First-principles data

Ge2Sn3 (R3m), +4.5% biaxial strain in the (0001) plane, other dimensions held by DFT-LDA => strain energy per atom 41.57 meV atom⁻¹, average in-plane normal stress (+ tensile, − compressive) 4.732 GPa
InAgGeSe₄ (#82), under uniaxial strain of +0.5% in the [001] direction by r2SCAN meta-GGA => strain energy per atom 0.056 meV atom⁻¹, σ (uniaxial, tension positive) 0.133 GPa